{"compound": "amorphous In-Zn oxide (In:Zn = 1:1)", "system": "O atom (bonded to 2 In and 2 Zn; 3.82 Å from the defect) at interstitial H (charge +1; as a hydroxyl; nearest metals Zn at 2.3 Å, Zn at 2.3 Å, Zn at 2.6 Å, In at 2.6 Å and In at 2.8 Å)", "method": "HSE06 on r2SCAN geometries", "remark": "such values missed their lab check; a learned potential made the glass", "electric quadrupole coupling constant C_Q of the O-17 nucleus [MHz]": 3.59}
{"compound": "amorphous mixed oxide of indium, gallium and zinc in the atomic proportions 1:4:1", "system": "O atom (bonded to 2 Ga and 1 Zn; 2.84 Å from the defect) at an O vacancy holding two H (charge +2; as one H on metal and a hydroxyl; the missing O was bonded to 1 In, 1 Ga and 1 Zn; nearest metals Ga at 2.1 Å, Zn at 2.2 Å, In at 2.7 Å, Ga at 2.8 Å and Zn at 3.1 Å)", "method": "r2SCAN meta-GGA", "remark": "such values missed their lab check; a learned potential made the glass", "electric quadrupole coupling constant C_Q of the O-17 nucleus [MHz]": 5.85, "EFG asymmetry parameter η": 0.50}
{"compound": "amorphous In-Ga oxide (In:Ga = 1:2)", "system": "O atom (bonded to 1 In and 3 Ga; 2.88 Å from the defect) at an O vacancy (charge 0; the missing O was bonded to 2 In and 1 Ga; nearest metals In at 1.6 Å, Ga at 1.8 Å, In at 2.7 Å, Ga at 3.0 Å and Ga at 3.3 Å)", "method": "LAK on r2SCAN geometries", "remark": "such values missed their lab check; a learned potential made the glass", "electric quadrupole coupling constant C_Q of the O-17 nucleus [MHz]": 2.19}
{"compound": "amorphous mixed oxide of indium, gallium and zinc in the atomic proportions 2:3:1", "system": "O atom (bonded to 2 In and 1 Ga at 1.80 to 2.14 Å), defect-free, quenched sample 6", "method": "LAK on r2SCAN geometries", "remark": "such values missed their lab check; a learned potential made the glass", "electric quadrupole coupling constant C_Q of the O-17 nucleus [MHz]": 4.55}